DFT results

DFT-HSE06 gives an As-for-Si substitution (As_Si) in Pd13Si2 (P-1) (1 in 4) a D(E) averaged from about 0.4 eV below to about 0.4 eV above E_F of 0.457 states/eV per atom.
DFT-r2SCAN gives a Ge-for-Ti substitution (Ge_Ti) in 1T-titanium diselenide (1 in 9) a D(E) averaged from about 0.4 eV below to about 0.4 eV above E_F of 0.264 states/eV per atom.
DFT (LDA) predicts that an O-for-N substitution (O_N) (site 3 of 3) in AsGa2N (Pm) (1 in 6) has a D(E) averaged from about 0.4 eV below to about 0.4 eV above E_F of 0.147 states/eV per atom.
SOGGA gives neutral H at an interstitial site (H_i) in L12 CrPd3 (32-atom cell) a D(E) averaged from about 0.4 eV below to about 0.4 eV above E_F of 1.147 states/eV per atom, a net μ_spin per cell of 0.000 μB and a maximum site-projected spin moment of 3.059 μB.
DFT-r2SCAN predicts that LaAu4Ag2 (I4/mmm) has a D(E) averaged from about 0.4 eV below to about 0.4 eV above E_F of 0.445 states/eV per atom.
HSEsol gives Mo6PtAl (P-4m2) a D(E) averaged from about 0.4 eV below to about 0.4 eV above E_F of 0.589 states/eV per atom.
DFT-PBEsol predicts that CrFe3Ta2 (R-3m) has a D(E) averaged from about 0.4 eV below to about 0.4 eV above E_F of 1.286 states/eV per atom, a spin polarization around the Fermi energy of -8.94 % and a maximum site-projected spin moment of 0.448 μB.
r2SCAN+SOC predicts that V substituting for Nb (site 3 of 6) in HfNb6MoN8 (Pmm2) (1 in 12) has a D(E) averaged from about 0.4 eV below to about 0.4 eV above E_F of 0.249 states/eV per atom.
DFT-HSE06 predicts that MoNiP (P-62m) has a D(E) averaged from about 0.4 eV below to about 0.4 eV above E_F of 0.477 states/eV per atom.
DFT-HSE06 predicts that a Ga-for-Cu substitution (Ga_Cu) in infinite-layer CaCuO2 (1 in 8) has a D(E) averaged from about 0.4 eV below to about 0.4 eV above E_F of 0.120 states/eV per atom.
DFT (LDA) gives Pd5Se4 (P21/c) a D(E) averaged from about 0.4 eV below to about 0.4 eV above E_F of 0.430 states/eV per atom.
r2SCAN+rVV10 predicts that Ti6Zn5CoN2 (Cm) (close pair) has a D(E) averaged from about 0.4 eV below to about 0.4 eV above E_F of 0.676 states/eV per atom and a pair interaction energy E_int (negative values indicate attraction) of -0.256 eV.
DFT-r2SCAN gives Al9SrY2 (R-3m) a D(E) averaged from about 0.4 eV below to about 0.4 eV above E_F of 0.416 states/eV per atom.
DFT-PBEsol gives ClSb5Se19Y25 (C2) a D(E) averaged from about 0.4 eV below to about 0.4 eV above E_F of 0.483 states/eV per atom.
optPBE-vdW gives a neutral Hf-on-Rh antisite in Hf2Ti3Rh (R-3m) (24-atom cell) a D(E) averaged from about 0.4 eV below to about 0.4 eV above E_F of 1.229 states/eV per atom.
DFT-r2SCAN predicts that Au substituting for Rh in Zr5Rh2Pt (Fmmm) (1 in 8) has a D(E) averaged from about 0.4 eV below to about 0.4 eV above E_F of 1.019 states/eV per atom.
TM gives a neutral Au vacancy (site 3 of 3) in La2Au4GaSi3 (P-4m2) (30-atom cell) a D(E) averaged from about 0.4 eV below to about 0.4 eV above E_F of 0.403 states/eV per atom.
HSE12s gives a neutral Zr vacancy in Y3Zr2N4 (P-3m1) (36-atom cell) a D(E) averaged from about 0.4 eV below to about 0.4 eV above E_F of 0.367 states/eV per atom.
HLE17 predicts that Ga substituting for In in Ir3InAl2 (P4/mmm) (1 in 4) has a D(E) averaged from about 0.4 eV below to about 0.4 eV above E_F of 0.255 states/eV per atom.
DFT-r2SCAN predicts that Ag3Ca2Mg (P-3m1) has a D(E) averaged from about 0.4 eV below to about 0.4 eV above E_F of 0.500 states/eV per atom.
r2SCAN+SOC gives an ultrathin sheet of Hf2Te6Ti (remark: doubtful) a D(E) averaged from about 0.4 eV below to about 0.4 eV above E_F of 0.302 states/eV per atom.
vdW-DF3-opt2 predicts that Ge7V10 (P-31m) has a D(E) averaged from about 0.4 eV below to about 0.4 eV above E_F of 0.809 states/eV per atom.
DFT-r2SCAN gives a neutral Au-on-In antisite (4-fold site) in In2CuAu3Sn3 (P3m1) (36-atom cell) a D(E) averaged from about 0.4 eV below to about 0.4 eV above E_F of 0.345 states/eV per atom.
DFT-HSE06 predicts that InMgSc6 (P4/mmm) has a D(E) averaged from about 0.4 eV below to about 0.4 eV above E_F of 1.111 states/eV per atom.